{"formula": "cation-codoped polar orthorhombic HfO₂ containing Mg (6.25% of cation sites) and Mo (6.25% of cation sites)", "case": "σ = 0, single SQS configuration, Hf₂₈Mg₂Mo₂O₆₄", "xc": "r2SCAN+rVV10", "remark": "not checked against measurements", "unit-cell parameter a [angstrom]": 5.225, "unit-cell edge b [angstrom]": 4.995, "unit-cell dimension along the c axis [angstrom]": 5.032}
{"formula": "Ge(100) slab with I surface coverage of 4.7 atoms per square nanometre, built from the bare p(2×2) surface with buckled dimers", "case": "reaction I(g) → I(surface), surface unit cell of 1.28 nm²", "xc": "RPBE//r2SCAN+rVV10", "remark": "r2SCAN+rVV10 missed its lab check on metals", "mean energy of reaction for building up this coverage from zero [eV]": -2.07}
{"formula": "self-trapped holes (a peroxide at charge +2) in amorphous In-Ga-Zn oxide (In:Ga:Zn = 2:1:3)", "xc": "DD-PBE0", "remark": "a learned potential made the glass; not checked against measurements, and a related check on crystals missed", "SD of ε(+2/0) over sites at the valence band top [eV]": 0.18}
{"formula": "reaction Ru(hfac)2(CO)2* → Ru(hfac)(CO)2* + hfac* on Ru(0001) precovered with 5.0 O per nm²", "case": "1.59 nm² cell, hfac: hexafluoroacetylacetonate", "xc": "r2SCAN+rVV10//rev-vdW-DF2", "remark": "the same calculation in rev-vdW-DF2 missed its lab check on clean surfaces' barriers; the barrier may be too high, as the path starts above the reactants' lowest state; the clean surface was searched harder than the layer; DFT didn't follow the whole path; the clean surface's value is doubtful; it binds differently on the clean surface", "transition-state destabilization relative to the clean surface, both energies referenced to the gas (positive = less stable) [eV]": 1.18}
{"formula": "amorphous In-Ga-Zn oxide (In:Ga:Zn = 2:3:1)", "case": "11 O atoms (those within 4 Å of the defect) at an O vacancy (charge +2; the missing O was bonded to 1 In, 2 Ga and 1 Zn; nearest metals In at 2.0 Å, Ga at 2.0 Å, Zn at 2.2 Å, Ga at 2.4 Å and Ga at 3.4 Å)", "xc": "DFT-r2SCAN", "remark": "not checked against measurements; a learned potential made the glass; includes a lasting rearrangement of the glass; without the cell's charged background, about 0.2 eV higher per unit of positive charge", "initial-state contribution to the mean oxygen 1s binding-energy shift from the same atoms in the absence of the defect [eV]": 0.05}
{"formula": "bare In0.5Ga0.5As(110)", "case": "O atom (bonded to C, and to Ga of the surface; accepting an H bond from O) of intact adsorbed hexafluoroacetylacetone (enol), coverage 0.69 per nm²", "xc": "HSE06 ΔSCF on r2SCAN+rVV10 geometries", "remark": "not checked against measurements; the alloy is an ordered stand-in", "core-level O 1s binding-energy shift relative to O bonded to C in gaseous Hhfac [eV]": -2.73}
{"formula": "Al-terminated NiAl(100) slab with adsorbed cyclo[C(CHCH₃)CHCHCHCH]", "xc": "RPBE//rev-vdW-DF2", "remark": "the same calculation in rev-vdW-DF2 missed its lab check on binding energies", "adsorption Gibbs free energy ΔG_ads(T, p) at T = 200 °C and p = 10 Pa, harmonic approximation [eV]": -0.52, "adsorption Gibbs free energy ΔG_ads(T, p) at T = 300 °C and p = 10 Pa, harmonic approximation [eV]": -0.23, "adsorption Gibbs free energy ΔG_ads(T, p) at T = 400 °C and p = 10 Pa, harmonic approximation [eV]": 0.07}
{"formula": "β-Si3N4(0001) with 6.0 NH2 and 6.0 NH per nm²", "case": "reaction N-H* + AlH3(NMe3) → N-AlH2(NMe3)* + H2 (first ligand exchange), 1.50 nm² cell", "xc": "r2SCAN+rVV10", "newly formed Al–N bond distance in the final state [angstrom]": 1.81}
{"formula": "polar orthorhombic HfO₂", "sg": "#29", "case": "F–F defect pair (F_O–F_O), charge +1, spin 1/2, on the O site with 3 Hf at a mean 2.10 Å and the O site with 3 Hf at a mean 2.10 Å, about C1 symmetry, nucleus: Hf with 5 O at 2.05 to 2.31 Å and 2 F at 2.17 to 2.31 Å, with the most spin", "xc": "DFT-HSE06", "remark": "hardly checked against measurements for such a metal; this charge is never the stable one; the electron may be partly the host's own; the orbital term is left out, and may be large; the isotropic part lacks core polarization", "isotropic hyperfine coupling constant of ¹⁷⁷Hf [MHz]": -16.5, "axial part (A∥ − A_iso)/2 of the ¹⁷⁷Hf hyperfine tensor [MHz]": 7.57}
{"formula": "decomposition of surface-bound SiH₃Cl to surface-bound SiH₃ and Cl on Si-terminated IrSi(011) (b < a < c) bearing an Si precoverage of 7.6 per nm²", "case": "1.57 nm² surface supercell", "xc": "rev-vdW-DF2", "remark": "this method missed its lab check on clean surfaces' barriers; the surface itself rearranges", "reverse barrier referenced to the products adsorbed separately [eV]": 1.45}
{"formula": "cubic diamond (C)", "case": "N in an interstitial position, spin-polarized, total moment 0 μB at charge state +1 and 1 μB at charge state 0", "xc": "DD-r2SCAN", "transition level ε(1+/0) measured from the VBM [eV]": 0.73, "transition level ε(1+/0) measured down from the CBM [eV]": 4.86}
{"formula": "amorphous SiO₂ with 4.1 F atoms/nm²", "case": "N atom (bonded to C and N) of intact adsorbed 1,2,4-triazole, at a coverage of 0.69/nm²", "xc": "r2SCAN on r2SCAN+rVV10 geometries", "remark": "one small patch, and a learned potential made the glass; the surface is metastable, as it has a lower form", "initial-state Bader charge of N (no core hole) [e]": -0.68, "Bader charge on N in the core-hole state, including the charge of the hole [e]": -0.70, "gain in QTAIM electron population of the adsorbate due to the core hole (exaggerates the charge transfer)": 0.09}
{"formula": "Ga₇AlAs₈", "sg": "#216", "case": "Ge incorporated on the As sublattice, site 16e of an ordered alloy, 4 Ga neighbours, ⟨d⟩ = 2.46 Å", "xc": "r2SCAN with HSE06 band edges + a hydrogenic model with r2SCAN's band mass", "remark": "spin-orbit coupling matters here, and is left out; this method missed its lab check", "transition level ε(0/1-) measured from the VBM [eV]": 0.04, "transition level ε(0/1-) measured down from the CBM [eV]": 1.45}
{"formula": "the reaction cyclo[CH2CH2CH2CH2CHCH]* → cyclo[CH2CH2CH2CHCHCH]* + H* on Si/Ti-terminated Ti5Si3(0001)", "xc": "harmonic transition-state theory on optB88-vdW//rev-vdW-DF2", "remark": "the same calculation in rev-vdW-DF2 missed its lab check on barriers; the program warned about an electronic state", "log10(k_1/s⁻¹), forward step, T = 200 °C": 8.1, "log10(k_1/s⁻¹), forward step, T = 300 °C": 9.0, "log10(k_1/s⁻¹), forward step, T = 400 °C": 9.7, "log10 of the reverse rate coefficient in s⁻¹ per surface site at 300 °C, for unit coverages of the reacting species": -0.7, "log10 of the reactive sticking coefficient at 300 °C": 0.0}
{"formula": "H adatom on Ni/Si-terminated NiSi(111) pre-dosed with PF₃ at 2.6 nm⁻²", "case": "1.16 nm² surface supercell", "xc": "r2SCAN+rVV10//rev-vdW-DF2", "remark": "the same calculation in rev-vdW-DF2 missed its lab check on clean surfaces", "formation energy E_f with respect to gaseous H₂ [eV]": -0.91, "weakening of adsorption relative to the clean surface (positive if weaker) [eV]": -0.17}
{"formula": "Ni₂Si", "sg": "#62", "case": "diffusion of interstitial Mn, b is the shortest and c the longest lattice vector", "xc": "DFT-r2SCAN", "remark": "not checked against measurements", "activation energy for migration in the [010] direction [eV]": 1.03, "barrier to long-range 3D migration [eV]": 1.25, "solution energy at the highest saddle point, relative to bulk Mn [eV]": 4.40}